With TASK, we obtain for cubic Rb2NaAlCl6 (space group Fm-3m) a reflectivity at 589 nm of 4.872 %, a refractive index at 589 nm of 1.567, an extinction coefficient at 589 nm of 0.000, a refractive index at 193 nm of 1.710 and an extinction coefficient at 193 nm of 0.000.
Calculations on monoclinic RbAuO2 (space group C2/m) with TASK yield a reflectivity at 589 nm of 12.26 %, a refractive index at 589 nm of 2.077, an extinction coefficient at 589 nm of 0.011, a refractive index at 193 nm of 1.397 and an extinction coefficient at 193 nm of 0.267.
Calculations on tetragonal TlSb2O4Br (space group P4/mmm) with TASK yield a reflectivity at 589 nm of 17.99 %, a refractive index at 589 nm of 2.473, an extinction coefficient at 589 nm of 0.000, a refractive index at 193 nm of 3.032 and an extinction coefficient at 193 nm of 1.419.